Computed values

Within r2SCAN, the Y5HfP6(010) surface in C2/m, No. 12 (11.7 Å film) is found to have a surface energy of 1.55 J/m².

Within r2SCAN, the (100) surface of Pd5Ni7 in C2/m (11.7 Å film) is found to have a surface energy of 1.72 J/m².

A neutral missing Sn atom (v_{Sn}) in ZnAl2SnN4 in Pm, No. 6 (32-atom cell) was studied in r2SCAN+D3(BJ)-ATM, where its net spin moment of the cell equals 4 μB and its largest spin moment on one atom equals 0.880 μB.

Within r2SCAN+D4, a neutral N vacancy (site 1 of 8) in InGaAl2N4 in Pm (32-atom cell, from the pure elements) (remark: doubtful: it includes the strain energy of another functional's geometry) is found to have a defect formation energy of 5.08 eV.

Within vdW-DF2, Ti4AuGaC2 in P-6m2, No. 187 (remark: doubtful: it includes the strain energy of another functional's geometry) is found to have an energy of formation of -0.66 eV per atom.

Within r2SCAN+rVV10, a Re atom occupying a Mn lattice site (Re_{Mn}) in rhombohedral La2CoMnO6 (1 in 4) (remark: doubtful) is found to have a density of states within about 0.4 eV of the Fermi level of 0.145 states/eV per atom, a spin polarisation near the Fermi level of -57.02 %, a net spin moment of the cell of 17.29 μB and a largest spin moment on one atom of 2.924 μB.

Within PBEsol+D3(BJ), a sheet of SnTeS4 in Pmn2_1, No. 31 (2 layers) is found to have a calculated band gap of 0.76 eV.

HfTeSe4 in C2/m, No. 12 was studied in optB88-vdW, where its calculated widest gap near the Fermi level equals 0.572 eV and its calculated gap between filled and empty levels equals 0.572 eV.

A neutral Pt interstitial in Pt3CuAl6 in P3m1 (40-atom cell) was studied in r2SCAN-L, where its density of states within about 0.4 eV of the Fermi level equals 0.188 states/eV per atom.

Within r2SCAN, a neutral missing La atom (v_{La}) in MgLaPd2 in R-3m, No. 166 (64-atom cell) is found to have a mean outward shift of the defect site's first shell of neighbours of -0.008 Å and a largest shift of a host atom of 0.206 Å.

Ti2VPt in Ama2, No. 40 was studied in r2SCAN+rVV10, where its energy of formation equals -0.64 eV per atom.

Ag4Cd2Sn2Te7Se in Cm (far pair) was studied in PET-OMAD-S+D3(BJ) (machine-learned potential), where its interaction energy of the pair (negative for attraction) equals -0.015 eV.

Au3Ag2In in Pmmn, No. 59 was studied in PBEsol (remark: without LO-TO splitting), where its top optical phonon equals 162 cm⁻¹.

Within rev-vdW-DF2, a Zr atom occupying a Pt lattice site (Zr_{Pt}) in 1T-PtS2 (1 in 9) is found to have a lattice constant a of 3.546 Å, a lattice constant c of 5.461 Å, a mean distance from the doped site to its 6 nearest neighbours of 2.569 Å and a change in volume per atom of 7.065 %.

A (110) film of Rh8Pt (about 11 Å thick ({100} on the underlying cubic axes), with Au for the outermost Rh) was studied in HSE06, where its calculated band gap equals 0.00 eV.

Within DD-r2SCANH, an In atom occupying a Ti lattice site (In_{Ti}) (site 3 of 3) in Na2Ti3O7-type Li2Ti3O7 (1 in 12) is found to have a calculated gap between filled and empty levels of 3.165 eV, a net spin moment of the cell of 1 μB and a largest spin moment on one atom of 0.806 μB.

Within rev-vdW-DF2, a Pb atom occupying a Mg lattice site (Pb_{Mg}) (site 1 of 5) in Mg12In3Bi in P4/mmm, No. 123 (1 in 24) is found to have a density of states within about 0.4 eV of the Fermi level of 0.391 states/eV per atom.

Within r2SCAN, neutral Cu on the Si site (Cu_{Si}) in TiCuGeSi in P4/nmm, No. 129 (32-atom cell) is found to have a density of states within about 0.4 eV of the Fermi level of 0.458 states/eV per atom.

Within PBEsol+DMFT, HfZr2Ti3Sn3 in Amm2, No. 38 is found to have a largest lasting moment of a d shell in the paramagnet of 0.187 μB, a largest instantaneous moment of a d shell of 1.673 μB and a mass enhancement of the quasiparticles of 1.155.

Within TASK, Mg2Cd2HgSeTe4 in C2, No. 5 is found to have a calculated band gap of 2.30 eV.

P substituting for Zn in ZnAl2O4 spinel in Fd-3m (1 in 8) was studied in HSE06, where its lattice constant a equals 8.117 Å, its mean distance from the doped site to its 4 nearest neighbours equals 2.079 Å and its change in volume per atom equals 1.351 %.

Within r2SCAN, YZnNiGe2 in I-4m2, No. 119 is found to have a density of states within about 0.2 eV of the Fermi level of 0.222 states/eV per atom.

the ZB InP(110) surface (14.5 Å film) was studied in WC (remark: doubtful: it includes the strain energy of another functional's geometry), where its surface energy equals 0.72 J/m². Experimentally, the (110) surface of InP (F-43m) has a surface energy of 0.86 J/m² (single crystal, (110) face, indentation bend fracture).

Within PBEsol, the Mn3Fe2Co2(11-20) surface in R3m, No. 160 (3.6 Å film) (remark: doubtful) is found to have a mean distance to the nearest neighbour of 2.341 Å, a distance between the film's outermost nuclei of 2.738 Å and a shortest distance between two atoms of 2.245 Å.